| formula | space group | system | method | result | experiment |
|---|---|---|---|---|---|
| BiSbTeS₂ | R-3m, #166 | - | hybrid DFT (HSE06) | calculated smallest valence-to-conduction band separation at the same k-point 1.20 eV | - |
| layered LiCoO2 | R-3m | - | DFT (r2SCAN) | r2SCAN high-frequency relative permittivity 6.00 | - |
| Li₂MgH₄ | Cmmm, #65 | temperature: 600, bands: hse06, carriers: holes, doping: 21 | phonons at Γ and the response to a field (r2SCAN) | relative permittivity εr (static, AMSET input) 10.1; effective polar optical phonon energy 110 meV | - |
| GeAsSe | P-3m1, #164 | - | r2SCAN+rVV10 | theoretical density 5.50 g cm⁻³; energy relative to competing phases 49 meV atom⁻¹; cohesive energy 3.43 eV atom⁻¹; D(EF) 0.03 per eV per atom | GeAsSe (Pnna): density = 5.03 g/cm³ (X-ray density, X-ray diffraction) |
| Fe₆GeSi | Fm-3m, #225 | - | phonons alone in PBEsol, with the spins held in order, at 300 K | phonon-limited electrical resistivity at 300 K 27.49 uOhm cm; mean free path of conduction electrons at 300 K limited by lattice vibrations alone 13.7 nm | - |
| AcTiSi3 | P63/mmc | - | DFT (r2SCAN) | line resistivity at 8 nm linewidth and 300 K (square cross-section, r2SCAN) 62.5 uOhm cm | - |
| ScAgAu3 | Cm | - | DFT-PBEsol | net spin moment 0.00 μB per atom | - |
| PtTeI | Pmmn, #59 | - | r2SCAN+rVV10 | theoretical density 8.64 g cm⁻³; energy relative to competing phases 15 meV atom⁻¹; cohesive energy 3.70 eV atom⁻¹; D(EF) 0.28 per eV per atom | - |
| ZnSb₂F₈ | C2/m, #12 | - | HSE06+D3 | ΔHf -2.36 eV atom⁻¹ | - |
| TlIBr | I-4m2, #119 | - | r2SCAN+rVV10, from the optical spectrum | plasma frequency of the Drude term 4.05 eV | - |
| CsPtI5 | C2/m | - | hybrid DFT (HSE06) | calculated VBM–CBM gap 1.02 eV | - |
| Cs₄AgCl₃ | P4/mmm, #123 | - | r2SCAN+rVV10 | net spin moment 0.00 μB per atom | - |
| RbNaSn₂P₂ | P-3m1, #164 | - | rev-vdW-DF2 | theoretical density 3.97 g cm⁻³; energy relative to competing phases 33 meV atom⁻¹ | - |
| K₂Pd₃Te₄ | R-3m, #166 | gap: HSE06, wavelength: 589, thickness: 500 | r2SCAN+rVV10 with independent particles and HSE06's gap | independent-particle electronic dielectric constant 9.32 | - |
| Cs₂NaAuS₂ | C2/m, #12 | - | DFT (r2SCAN) | ΔHf -1.03 eV atom⁻¹ | - |
| Na₅InO₄ | P-42m, #111 | - | DFT (r2SCAN) | theoretical density 3.21 g cm⁻³; energy relative to competing phases 212 meV atom⁻¹; cohesive energy 3.27 eV atom⁻¹ | - |